DFT results

Compound & Case & Theory & Remark & Conduction band minimum below the vacuum level [eV] \\
\hline
ZnSnBr$_{6}$ & sheet, +4% biaxial strain in its plane & HSE06 & - & 4.99 \\
WMoO6 & sheet, +1.2% uniaxial strain along a shortest lattice vector & HSE06@PBE & doubtful & 6.50 \\
SnSb2S2Te2 & sheet, +2% biaxial strain in its plane & HSE06@PBE & doubtful & 4.90 \\
MoSeTe & sheet & HSE06@PBE & doubtful & 3.83 \\
ordered W$_{0.5}$Mo$_{0.5}$Se$_{2}$ & sheet, on the lattice of WMoS4 & LDA & - & 3.98 \\
BiSbS$_{3}$ & sheet, +0.8% biaxial strain in its plane & PBEsol & doubtful & 5.38 \\
As$_{4}$P$_{3}$Br$_{3}$ & sheet, -1.2% uniaxial strain along a shortest lattice vector & HSE06@PBE & doubtful & 4.16 \\
VReSe$_{2}$S$_{2}$ & sheet, +0.5% uniaxial strain in its plane, at right angles to a shortest lattice vector & PW91 & doubtful & 4.28 \\
SnGe$_{5}$Te$_{3}$Se$_{3}$ & sheet & PBE+SOC & doubtful & 3.56 \\
MoSTe & sheet, +1.5% biaxial strain in its plane & PBE & doubtful & 3.58 \\
Hf$_{2}$TiS$_{3}$Se$_{3}$ & sheet, on the lattice of Hf2ZrS3Se3 & PBEsol & - & 5.54 \\
ZrPb3S8 & sheet, on the lattice of ZrSn3S8 & HSE06 & - & 6.40 \\
ZrS2 & sheet & r2SCAN & - & 5.23 \\
ordered WSe$_{0.5}$S$_{1.5}$ & sheet & r2SCAN+rVV10 & doubtful & 3.50 \\
Y$_{2}$Te$_{2}$S & sheet & PBE+rVV10L & - & 5.00 \\
GaSe (gallium monoselenide) & sheet & PBE & - & 4.00 \\
PtPI & sheet, +1% biaxial strain in its plane & r2SCAN & doubtful & 4.00 \\
Zr$_{3}$Cl$_{4}$F$_{2}$ & sheet, +1.5% uniaxial strain in its plane, at right angles to a shortest lattice vector, other dimensions held & PW91 & - & 2.90 \\
SnSe$_{2}$ (stannic selenide) & sheet, on the lattice of PtSe2 & PBEsol & - & 5.09 \\
HfSnS4 & sheet & revPBE & - & 6.14 \\
ordered AlSe$_{0.5}$S$_{0.5}$ & sheet & PBE & - & 3.50 \\
HfS$_{3}$ (hafnium trisulphide) & sheet & PBE & - & 4.93 \\
ordered InTe$_{0.5}$Se$_{0.5}$ & sheet, -1% biaxial strain in its plane & HSE06@PBE & doubtful & 4.02 \\
PbO (plumbous oxide) & sheet, +2% uniaxial strain along a shortest lattice vector, other dimensions held & PBEsol & - & 2.13 \\
ZrCl$_{2}$ (zirconium(II) chloride) & sheet & LDA & - & 4.12 \\
WSe$_{2}$ (tungsten(IV) selenide) & sheet & HSEsol & - & 3.53 \\
GeSe (germanium(II) selenide) & sheet & PBEsol & - & 3.44 \\
MoO$_{2}$ (molybdenum(IV) oxide) & sheet & PBEsol & - & 5.67 \\
SnSeTe & sheet & r2SCAN & doubtful & 5.18 \\
ZrSn$_{3}$S$_{8}$ & sheet, +0.75% uniaxial strain in its plane, at right angles to a shortest lattice vector & PBE & - & 5.91 \\
AuCuO$_{4}$Br$_{2}$ & sheet & HSE06 & - & 5.87 \\
GeSSe & sheet, +1.5% biaxial strain in its plane & PBE & doubtful & 6.01 \\